DFT results

rutile GeO2 (space group P42/mnm), N substituting for O, 1 in 16 by PBEsol -> energy of substitution 4.30 eV
LuNi₂Ge₂ (space group I4/mmm) by PBE -> density of states N(E) averaged over approximately EF ± 0.2 eV 0.648 states/eV per atom
Fe4Ni (space group I4/m), (110) surface, 8.9 Å film by PBEsol -> density of states N(E) averaged over approximately EF ± 0.2 eV 1.170 states/eV per atom, electron spin polarization in an energy window around EF -61.87 %, max. atomic spin moment ms 2.903 μB
BaSrZr₂O₆ (space group Fm-3m) by SCAN -> calculated E_gap 3.78 eV
WMoS₃Te, two-dimensional crystal by r2SCAN (remark: doubtful) -> ionization potential 6.14 eV
Sb2STe2 (space group C2/m), sheet, 1 layer by PBE+D3(BJ) -> mean nearest-neighbour distance 2.722 angstrom, thickness t measured between outermost atomic centres 7.131 angstrom, unit cell dimension a 4.096 angstrom, b-axis length 14.42 angstrom
ordered Cs₀.₂₅K₀.₇₅F (space group Pm-3m) by r2SCAN -> cell volume per atom 21.5 Å³ per atom
Na₃Li₃Cl₄Br₂ (space group C2/m) by PBEsol -> effective mass of electrons 0.38 m₀
WMoS₂Te₂ (space group P-6m2), neutral Va_{W}, 24-atom supercell by PBE (remark: doubtful: the moment doesn't fit the electron count, so bands are partly filled on this k-mesh) -> calculated electronic gap between occupied and empty levels 0.000 eV
GaAlNAs (space group Pmm2), C_{N}, 12.5% C-doped by LDA -> density of states N(E) averaged over approximately EF ± 0.4 eV 0.182 states/eV per atom
orthorhombic CrVO₄, Mo_{V}, 25% Mo-doped by r2SCAN -> net spin magnetic moment per cell 12.99 μB, max. atomic spin moment ms 2.970 μB
Na₃Ag₂Cl₅ (space group Immm) by r2SCAN (remark: doubtful) -> directionally averaged hole effective mass (harmonic mean) 1.301 m₀
FeB-type TiSi (100) surface, 6.4 Å thick film by LDA -> work function φ 3.25 eV
Zn₂As₃I (001) surface (space group C2/c), 3.9 Å thick film by PBE -> EA 3.85 eV
Nb₄C₃ (space group R3m) by MACE-MPA-0 (machine-learned potential) -> cell volume per atom 12.6 Å³ per atom
MnPdGe (10-10) surface (space group P-62m), 16.0 Å thick film by LDA -> mean nearest-neighbour distance 2.501 angstrom, distance between the top and bottom atomic planes of the slab 14.27 angstrom, min. internuclear distance 2.395 angstrom
MoReS₂Te₂ (110) surface (space group Imm2), 15.0 Å thick film by PBEsol -> mean nearest-neighbour distance 2.460 angstrom, distance between the top and bottom atomic planes of the slab 14.26 angstrom, min. internuclear distance 2.275 angstrom
WMo₂S₄Se₂ (space group P3m1), neutral Va_{Se} (next to 3 Mo), 36-atom supercell by rev-vdW-DF2 -> calculated electronic gap between occupied and empty levels 0.028 eV
GaAlS₃ (100) surface (space group C2/m), 22.7 Å thick film by r2SCAN -> ionization potential 6.46 eV
Nb3Al5 (space group Pmmm), neutral Al vacancy (site 1 of 4), 32-atom cell by PBEsol -> mean outward relaxation of the nearest neighbours around the defect -0.028 angstrom, greatest distance moved by any host atom 0.068 angstrom
V₂MnCoSb₂ (space group R3m) by PET-OMat-S (machine-learned potential) -> modulus of rigidity (Hill average) 60.48 GPa, polycrystalline Young's modulus (Hill) 155.2 GPa, stiffness matrix element C11 195.8 GPa, stiffness matrix element C12 76.73 GPa, stiffness matrix element C13 84.66 GPa, stiffness matrix element C33 187.4 GPa
wurtzite BeSe (11-20) surface, 7.3 Å thick film by PBE -> surface energy σ 0.43 J m⁻²
IrNiSi2 (space group Pmn21) by PET-OMat-S (machine-learned potential) -> cell volume per atom 13.5 Å³ per atom
AgGaSbCl (space group R3m), (11-20) surface, 4.4 Å film by PBE+rVV10L -> EA 3.46 eV